Simulation summary

PBEsol run on ordered MgSiP1.5Sb0.5 (space group #5), lattice parameters set to Mg2Si2P3As values (remark: doubtful) finished: direction-averaged optical dielectric constant = 10.34, long-wavelength refractive index n∞ averaged over polarisation directions = 3.215
r2SCAN run on Hf2OPbS5Sr (space group #44) (remark: doubtful) finished: direction-averaged optical dielectric constant = 7.807, long-wavelength refractive index n∞ averaged over polarisation directions = 2.794
EV93 run on Cl6FrRbTi (space group #216) finished: direction-averaged optical dielectric constant = 2.975, long-wavelength refractive index n∞ averaged over polarisation directions = 1.725, Δn (ne − no) = 0.000
PBEsol run on AlAs2Ga2P (space group #119) (remark: doubtful) finished: direction-averaged optical dielectric constant = 11.37, average lattice thermal conductivity at 300 K = 35.96 W m⁻¹ K⁻¹, κL (⊥ c, 300 K) = 39.74 W m⁻¹ K⁻¹, direction-averaged lattice contribution to the thermal conductivity at 300 K with every element isotopically pure = 36.76 W m⁻¹ K⁻¹, long-wavelength refractive index n∞ averaged over polarisation directions = 3.372
AM05 run on ordered Sc0.5Al0.5BN2 (space group #6) finished: direction-averaged optical dielectric constant = 6.098, long-wavelength refractive index n∞ averaged over polarisation directions = 2.469
HLE16 run on MoO3 (space group #173), biaxially strained by +2.4% in the (10-10) plane, cell otherwise fixed finished: direction-averaged optical dielectric constant = 5.344, long-wavelength refractive index n∞ averaged over polarisation directions = 2.312; vs measured: unstrained MoO3 (Pnma): electronic permittivity 5 (300 K, average over directions), refractive index 2.3
r2SCAN+D3(BJ) run on AlO5SSbZn2 (space group #1) finished: direction-averaged optical dielectric constant = 4.709, long-wavelength refractive index n∞ averaged over polarisation directions = 2.170
PBEsol run on InN4Sc2Y (space group #10) (remark: doubtful: two programs disagree under PBEsol) finished: direction-averaged optical dielectric constant = 10.13, long-wavelength refractive index n∞ averaged over polarisation directions = 3.183
PBEsol run on ordered La2Se1.5S0.5Po (space group #8) finished: direction-averaged optical dielectric constant = 8.814, long-wavelength refractive index n∞ averaged over polarisation directions = 2.969
PBEsol run on Ge2InKO6 (space group #15) finished: direction-averaged optical dielectric constant = 3.609, long-wavelength refractive index n∞ averaged over polarisation directions = 1.900
r2SCAN+D3(BJ) run on CO2 (space group #5), -1% (001) biaxial strain finished: direction-averaged optical dielectric constant = 2.695, long-wavelength refractive index n∞ averaged over polarisation directions = 1.642; vs measured: unstrained CO2 (solid, Pa-3): refractive index 1.41 (at 589 nm)
PBEsol run on ordered MgS0.25Te0.5Se0.25 (space group #6) finished: direction-averaged optical dielectric constant = 5.175, long-wavelength refractive index n∞ averaged over polarisation directions = 2.275
SG4 run on ClN3Pb (space group #11), uniaxially strained by +2.4% along [001] finished: direction-averaged optical dielectric constant = 5.257, long-wavelength refractive index n∞ averaged over polarisation directions = 2.293
LDA run on ClNaO2 (space group #15) finished: direction-averaged optical dielectric constant = 2.750, long-wavelength refractive index n∞ averaged over polarisation directions = 1.658
PBEsol run on AsIRa2 (space group #166), uniaxially strained by -1% along [11-20] (remark: doubtful) finished: direction-averaged optical dielectric constant = 6.351, long-wavelength refractive index n∞ averaged over polarisation directions = 2.520
r2SCAN+D3(BJ) run on InAl4Sb5 (space group I-4) finished: direction-averaged optical dielectric constant = 10.91, long-wavelength refractive index n∞ averaged over polarisation directions = 3.303
PBEsol run on GaI4Li2Na (space group #139) finished: direction-averaged optical dielectric constant = 5.626, long-wavelength refractive index n∞ averaged over polarisation directions = 2.372, Δn (ne − no) = -0.258
r2SCAN+D4 run on ordered Al0.5Ga1.5SSe2 (space group #8) finished: direction-averaged optical dielectric constant = 4.933, long-wavelength refractive index n∞ averaged over polarisation directions = 2.221
r2SCAN+D3(BJ) run on CdLi2S4Sn (space group #121), +3% (001) biaxial strain finished: direction-averaged optical dielectric constant = 4.792, long-wavelength refractive index n∞ averaged over polarisation directions = 2.189, Δn (ne − no) = -0.112
r2SCAN+D3(BJ)-ATM run on AgCsF6Pt (space group #149) finished: direction-averaged optical dielectric constant = 2.272, long-wavelength refractive index n∞ averaged over polarisation directions = 1.507, Δn (ne − no) = -0.102
PBEsol run on AuCuNa2Se2 (space group #12) (remark: doubtful: two programs disagree under PBEsol) finished: direction-averaged optical dielectric constant = 8.458, long-wavelength refractive index n∞ averaged over polarisation directions = 2.908
PBEsol run on orthorhombic CsSnBr3 (space group Pnma) finished: direction-averaged optical dielectric constant = 4.308, long-wavelength refractive index n∞ averaged over polarisation directions = 2.076
PBEsol run on AsI5Rb2 (space group #107) finished: direction-averaged optical dielectric constant = 4.620, long-wavelength refractive index n∞ averaged over polarisation directions = 2.150, Δn (ne − no) = -0.295
LDA+U run on BeSe2Te2Zn3 (space group #25), at 4.5 GPa finished: direction-averaged optical dielectric constant = 7.551, long-wavelength refractive index n∞ averaged over polarisation directions = 2.748
r2SCAN run on CdGa2Se2 (space group #166) (remark: doubtful) finished: direction-averaged optical dielectric constant = 11.23, long-wavelength refractive index n∞ averaged over polarisation directions = 3.352
PBEsol run on wurtzite GaP (space group P63mc), +1.5% biaxial strain in the (10-10) plane (remark: doubtful) finished: direction-averaged optical dielectric constant = 10.56, long-wavelength refractive index n∞ averaged over polarisation directions = 3.250; vs measured: unstrained GaP (cubic, F-43m): electronic permittivity 9.1; unstrained GaP (zinc blende, F-43m): refractive index 3.452 (at 545 nm)
r2SCAN+D3(BJ)-ATM run on InGaSSe2 (space group Cc) finished: direction-averaged optical dielectric constant = 6.307, long-wavelength refractive index n∞ averaged over polarisation directions = 2.511
PBEsol run on ordered Mg0.5Cd0.5S0.25Se0.75 (space group #156), +1% (11-20) biaxial strain (remark: doubtful) finished: direction-averaged optical dielectric constant = 5.755, long-wavelength refractive index n∞ averaged over polarisation directions = 2.399
PBEsol run on MgCd3Te4 (space group P3m1) (remark: doubtful) finished: direction-averaged optical dielectric constant = 7.719, long-wavelength refractive index n∞ averaged over polarisation directions = 2.778
r2SCAN+D3(BJ)-ATM run on ordered Na1.5Li0.5SrO2 (space group #8), +1% (100) biaxial strain finished: direction-averaged optical dielectric constant = 3.113, long-wavelength refractive index n∞ averaged over polarisation directions = 1.764
r2SCAN+D3(BJ) run on BBaO3 (space group #1), at 1.5 GPa finished: direction-averaged optical dielectric constant = 2.890, long-wavelength refractive index n∞ averaged over polarisation directions = 1.700
PBEsol run on Al2InN3 (space group #156), +0.75% (10-10) biaxial strain (remark: doubtful) finished: direction-averaged optical dielectric constant = 5.744, long-wavelength refractive index n∞ averaged over polarisation directions = 2.397